Computed values

At the DFT (r2SCAN) level, one impact of a neutral 25 eV Xe atom on p(2×2) asymmetric-dimer model of clean Si(100) (perpendicular impact, aimed 1.79 Å laterally from a surface Si at the very top and 0.84 Å from a deeper Si 1.4 Å beneath the top, 0 K slab, at the instant of greatest force on the projectile) (remark: not checked against measurements; one trajectory, not a mean) shows a potential energy (relative to the slab at rest and the projectile far away) of 6.42 eV.